Compound; Space group; Case; Theory; Average volume per atom [Å^3/atom]
trigonal Cd5HgS3Se3; P3m1; -; SevenNet-l3i5 (machine-learned potential); 28
rhombohedral C8Si4TaTi3; R3m; at 8 gigapascals; DFT (PBEsol); 11